r²SCAN gives Si-site Al at the symmetric tilt grain boundary with (114) boundary plane and [1-10] tilt axis in C11b MoSi2 (solute on the Si site 3.1 Å away from the interface plane, boundary area of 0.81 nm² per solute atom) (remark: not checked against measurements) an E_seg relative to a substitutional site in bulk MoSi2 (negative if bound) of 0.10 eV.
GGA-PBEsol gives Mg substituting for Mo at the coincidence interface of tetragonal MoSi2(110) with Ti-terminated TiN(111) (one solute atom per 0.71 nm², matched at 4:9 surface cells, rotated by 0.1°, TiN strained by 0.9% and 0.6%) (remark: not checked against measurements; an idealized interface, with no sites tried inside the TiN) an energy of the solute at its most stable segregation site minus that on a substitutional site in bulk MoSi2 of -1.33 eV.